amorphous SiO₂ surface with an OH density of 4.1 nm⁻², reaction O-H* + O-VCl3* → (O)2VCl2* + HCl (later ligand exchange; following O-H* + VCl4 → O-VCl3* + HCl; the grafted V is bonded to one O and one OH of the surface), 1.45 nm² simulation cell | r²SCAN+rVV10 (remark: one patch of a glass that a learned potential made) | Bader charge of the reacting O atom at the transition state: -1.39 e | Bader charge of the reacting H atom at the transition state: 0.49 e | Bader charge of the reacting V atom at the transition state: 2.04 e | Bader charge of the reacting Cl atom at the transition state: -0.49 e